Computed values

Within transition-state theory on HSE06-D3(BJ)//r2SCAN+rVV10, the reaction O-H* + SiCl4 → O-SiCl3* + HCl on amorphous HfO2 with 6.7 OH per nm² (1.19 nm² cell, gas at 10 Pa) (remark: r2SCAN+rVV10 missed its lab check on sticking probabilities; a lower path may exist; an adduct forms first, over the path's highest saddle; one patch of a glass that a learned potential made; the saddle may be that of another motion) is found to have an Arrhenius E_a of the reaction from the adsorbed state at 250 °C of 0.75 eV, a log10 of the rate constant from the adsorbed state in s⁻¹ at 250 °C of 7.0, a log10 k_r (reverse reaction, k_r in s⁻¹) at 250 °C of 6.1 and a log10 of the reaction probability at 250 °C of -1.9.
Within transition-state theory on optB88-vdW//r2SCAN+rVV10, the reaction HfI4 → HfI3* + I* at a full inhibitor layer of (dimethylamino)trimethylsilane (bound by SiMe3(NMe2) → SiC5H14N* + ½ H2; 2.0 per nm²) on bare tungsten(110) (1.48 nm² cell, gas at 10 Pa) (remark: not checked against measurements; from a constrained structure, not a true saddle; the inhibitors move aside, over an unknown barrier; the rate leaves out the wait in a deeper state, so may be far too fast; the top may be a constrained point on the way into the layer; with estimated vibrations) is found to have a log10 of the rate constant from the adsorbed state in s⁻¹ at 250 °C of 11.2.
Within transition-state theory on optB88-vdW//r2SCAN+rVV10, bis(ethylcyclopentadienyl)ruthenium adsorbed on a full inhibitor layer of octylphosphonic acid (bound by OctPO3H2 → PC8H18O3* + ½ H2; 5.7 per nm²), less one molecule per cell, on bare ruthenium(0001) (1.57 nm² cell) (remark: not checked against measurements; the reference layer relaxed to a lower form; with estimated vibrations) is found to have a log10(k_des/s⁻¹) for molecular desorption at 150 °C of 8.4, a log10(k_des/s⁻¹) for molecular desorption at 250 °C of 10.3 and a log10(k_des/s⁻¹) for molecular desorption at 350 °C of 11.5.
The reaction 2 C2H5S* → C4H10S* + S* at a full inhibitor layer of ethanethiol (bound by EtSH → C2H5S* + ½ H2; 5.0 per nm²) on pristine TiN(100) (1.78 nm² cell) was studied in transition-state theory on rev-vdW-DF2//r2SCAN+rVV10 (remark: r2SCAN+rVV10 missed its lab check on layers' densities and losses; other bonds change too; the loss may only thin the layer; the product can fall back, so it assumes a further step that takes 1 s; the products may lie far above their lowest places; with estimated vibrations), where its log10 of the site-normalized net reaction rate in s⁻¹ at 150 °C, with competing channels neglected equals -3.7, its log10 of the site-normalized net reaction rate in s⁻¹ at 250 °C, with competing channels neglected equals -1.6, its log10 of the site-normalized net reaction rate in s⁻¹ at 350 °C, with competing channels neglected equals -1.3 and its log10 of the site-normalized net reaction rate in s⁻¹ at 450 °C, with competing channels neglected equals -1.2.